Computed values

2H-MoSe2 (space group P63/mmc), Sr on Mo's site by r2SCAN+rVV10 => distance from the Sr atom to its nearest neighbour, Se (charge 0) 2.76 Å, displacement of the Sr atom from the lattice site (charge 0) 0.23 Å